First-principles data

| crystal | space group | functional | result | experiment |
|---|---|---|---|---|
| Ni₈CoSn₄Te₈ | P6₃/mmc | r2SCAN meta-GGA | volume 20.1 Å^3/atom | - |
| tantalum disulfide (TaS₂) | P3̄ | r2SCAN+rVV10 | formation enthalpy -1.20 eV atom⁻¹ | TaS2 (phase not stated): formation enthalpy = -84.6 kcal/mol, or -1.22 eV/atom (298 K) |